Calculated properties

* InGaZnO4 (P2/m), pair made of hafnium at the indium position and tungsten at the indium position, with its cations ordered, on the In site with 6 O neighbours at a mean 2.19 Å and the In site with 6 O neighbours at a mean 2.19 Å, net spin 1 μB at charge +3 and 2 μB at charge +2, in a metastable form at charge +2: hybrid DFT (HSE06) (remark: the pair isn't bound at some charges) charge-state transition level (+2/+3) referenced to the VBM 2.51 eV, charge-state transition level (+2/+3) under the CBM 0.51 eV
* α-Al2O3 (R-3c), pair made of germanium at the aluminum position and zirconium at the aluminum position, charge -1, spin 1/2, about C3 symmetry, nucleus: Zr with 6 O at 2.01 to 2.18 Å, part of the defect, 2.68 Å from the atom with the most spin: hybrid DFT (HSE06) f-orbital spin population in the atom's PAW sphere 0.001 electrons
* am-HfO2 with 6.7 F per nm² of surface, etch step *HfF5 + HF(g) → *HfF5-F + H (on 1 O) (HF splitting its H-F bond), at a site where one Hf atom starts bonded to F at 1.89, F at 2.06, F at 2.09, F at 2.15, F at 2.16, O at 1.96 Å, 1.19 nm² cell: r²SCAN+rVV10 (remark: one patch of a glass that a learned potential made; one site of one small amorphous model; the surface is metastable, as it has a lower form) hafnium-fluorine distance in the transition-state geometry, for the bond that forms 2.22 Å, r(F-H) at the TS, bond broken 1.15 Å, lower-bound estimate of the imaginary harmonic frequency at the transition state 397 cm-1
* N2H4 on Ir(111) with 2.9 preadsorbed CH2CHCH2 per nm², 1.03 nm² cell: rev-vdW-DF2 nearest surface Ir distance from adsorbate N 2.14 Å, length of the N–H bond in the adsorbed state 1.03 Å, intra-adsorbate N–N bond length 1.45 Å
* GaAs (space group F-43m) doped with 3.4×10²⁰ cm⁻³ P occupying 1.56% of the As sublattice, periodic array of neutral dopants, at the undoped r2SCAN lattice, no spin-orbit coupling: DFT (r2SCAN) (remark: not checked against measurements) impurity potential seen by electrons 0.43 eV from E_C at a crystal momentum transfer of 0.96 Å⁻¹ (rms matrix element × V_cell) 12 eV Å³
* GaN, pair made of manganese at the gallium position and a nitrogen monovacancy, charge +3, spin 2, about Cs symmetry, nucleus: Ga with 4 N at 1.92 to 1.95 Å, 3.26 Å from the atom with the most spin, mean of 2 alike: hybrid DFT (HSE06) nuclear quadrupole coupling constant (NQCC) of gallium-69 -9.62 MHz, η_Q 0.55, local spin population from Voronoi analysis 0.013 electrons, s contribution to the site's PAW-sphere spin magnetisation 0.004 electrons, N_p↑ − N_p↓ in the atom's PAW sphere 0.007 electrons, integrated d spin density inside the atomic PAW sphere 0.003 electrons
* excess carbon atom in a-Ru72B28, mean over cells, without zero-point energy: RPBE on rescaled r²SCAN geometries (remark: not checked against measurements; for H in metallic glasses such barriers are mostly above the measured ones; a learned potential made the glass) E_P per atom, from diamond 1.83 eV
* α-cristobalite SiO2 (101) with 4.9 Q3 silanols/nm², after 2.5 HF/nm² was added, one impact of a neutral 25 eV Ar atom, incident along the normal, on a line that passes 1.30 Å from O 1.1 Å below the top and 0.26 Å from Si 2.1 Å below the top, slab at 0 K, at the moment of the greatest force on the projectile: DFT (r2SCAN) (remark: not checked against measurements; one trajectory, not a mean) PE vs. resting slab + distant projectile 13.12 eV
* H-elimination step cyclo[C(CH3)CH2CH2CH2CH2]* → cyclo[C(CH3)CH2CH2CH2CH]* + H* on a HfN(100) slab with Hf/N termination: rev-vdW-DF2 (remark: not checked against measurements) reaction energy E_rxn, non-interacting separate adsorbates 0.24 eV
* Sc,W:ZrO2, orthorhombic Pbcn, 12.5% Sc + 6.25% W on cation sites, stress-free, one quasi-random Zr26Sc4W2O64 cell: r²SCAN+rVV10 effective coordination number (ECN) of Sc 5.7, mean interatomic distance from Sc to its bonded neighbors 2.103 Å, effective coordination number (ECN) of Zr 5.6, mean interatomic distance from Zr to its bonded neighbors 2.090 Å, effective coordination number (ECN) of W 5.2, mean interatomic distance from W to its bonded neighbors 1.890 Å
* aqueous Si-N acid hydrolysis of SiF3-NHSiF3 (SiN cluster model) with H3O⁺, 3 further explicit waters, etchant at 1 mol/L, associative path: r²SCAN-D4/SMD//B3LYP-D4 (remark: this method missed its lab check; probably too high, as the hydronium must stay beside the bond; ωB97M-V's Si-N barriers are far below those from measured etch rates) Gibbs free energy of activation ΔG‡ at 25 °C for the greatest climb from the reactants or any previously reached minimum 41.6 kJ mol⁻¹, log10 of the pseudo-first-order Eyring rate constant per bond in s⁻¹ at 25 °C and 1 mol/L etchant 5.5
* bare MgO(100), surface Mg atom (bonded to 5 O, and to O of the adsorbate; 0.1 Å above the adsorbate-free surface's top heavy atom; one of 4 alike) beside intact adsorbed Ti(OiPr)4, coverage 0.57 per nm²: PBEsol ΔSCF on r²SCAN+rVV10 geometries (remark: its lab check passed, but had no case like this) XPS chemical shift of Mg 2p3/2 from the substrate component 0.59 eV
* the aqueous cleavage of the Zr-O bond of ZrF3-OSi(OH)3 (a cluster model of a silicate of Zr) by H3PO4, 3 further explicit waters, etchant at 1 mol/L, a path on which the metal first binds the new group: r²SCAN-D4/SMD//B3LYP-D4 (remark: this method missed its lab check; the metal has fewer neighbors than in many solids, so may react far more easily than its film; the metal may hold too few waters; ωB97M-V's barriers on metals are below measured ones; forms with a further bridge, which can be much lower, were left out) Gibbs free energy of activation ΔG‡ at 25 °C for the greatest climb from the reactants or any previously reached minimum 30.9 kJ mol⁻¹, log10 of the pseudo-first-order Eyring rate constant per bond in s⁻¹ at 25 °C and 1 mol/L etchant 7.4
* the aqueous oxidation of the Si-Si bond of SiH2F-SiH3 (a cluster model of silicon) by ClO⁻, 3 further explicit waters, etchant at 1 mol/L, multistep oxidation: B3LYP-D4/C-PCM (remark: this method missed its lab check; rough, as its top isn't a saddle; only the oxidant's O transfer was searched, and its Cl transfer may be much faster) free energy rise between the two structures that determine the ωB97M-V barrier (25 °C) 43.1 kJ mol⁻¹
* N vacancy with added H near the Al2SiO5/GaN(0001) interface, 1.5 Å into the GaN from interface 1, the Ga face, (0001), of GaN against Al2SiO5: hybrid DFT (HSE06) (remark: one site in one model; its depth differs with its charge; this method missed its lab check) isotropic 69Ga hyperfine parameter at the most spin-polarized atom in charge state -1 2359.7 MHz
* gaseous GeH3(OtBu), name: (tert-butoxy)germane: CCSD(T)//ωB97X-D3(BJ) (remark: not checked against measurements) VIE 9.78 eV, ionization energy (adiabatic) 9.23 eV